Computed values

r2SCAN+rVV10 predicts that a surface Pt atom (bonded to H and 9 Pt, and to Si of the adsorbate; 0.2 Å above the adsorbate-free surface's top heavy atom; one of 6 alike) beside reacted trisilylamine (split into H3NSi3 (on Pt) and 6 × H (on Pt)) on clean Pt(111) surface (coverage 0.94 × 10¹⁴ cm⁻²) (remark: other products may be lower) has a Pt-H bond distance of 1.76 Å, a smallest bonded Pt–Pt distance of 2.75 Å, a longest Pt–Pt bond length of 2.97 Å and a d(Pt–Si_ads) of 2.30 Å.